DFT results

We ran HSE on Sr2CaAu3Si6 (space group C2/m) and found that its volume per atom is 21.2 Å³/atom.
We ran r²SCAN+D3(BJ) on AsOF (space group P21) and found that its volume per atom is 16.5 Å³/atom.